First-principles data

K3ZnNO3Cl4 (#62) by DFT-r2SCAN → average electron effective mass 9.30 m₀
NH4BPO4F (#198) by DFT-r2SCAN → average electron effective mass 0.57 m₀
AuScS2 (P2/c) by DFT-r2SCAN → average electron effective mass 0.55 m₀
cesium tetrafluoroberyllate (Cs2BeF4) (#62) by DFT-r2SCAN → average electron effective mass 0.47 m₀
C4H5CdClN2O3 (#14) by r²SCAN+rVV10 → average electron effective mass 12.00 m₀
Na3MnF7 (sodium manganese fluoride) (#8) by r²SCAN+U → average electron effective mass 8.30 m₀
C7H9AgF4O4S2 (#2) by r²SCAN+rVV10 → average electron effective mass 14.00 m₀
Ca3AsP2 (#189) by r²SCAN+rVV10 → average electron effective mass 0.32 m₀
Ag2OF3 (#2) by r²SCAN+rVV10 → average electron effective mass 1.30 m₀
Ba4La2Cu2O9 (barium lanthanum copper oxide) (#118) by DFT-r2SCAN → average electron effective mass 3.40 m₀
CaRa2C6O6N6 (#148) by DFT-r2SCAN → average electron effective mass 4.00 m₀
sodium hexafluoroarsenate (NaAsF6) (#225) by DFT-r2SCAN → average electron effective mass 0.90 m₀